When Ru (hcp) sigma-7 (21-30)[0001] symmetric tilt boundary containing Al (solute on the Ru site 2.7 Å away from the interface plane, boundary area of 0.61 nm² per solute atom) is calculated with DFT-r2SCAN (remark: this method missed its lab check), the segregation energy from a substitutional site in bulk Ru (negative if bound) is -0.41 eV.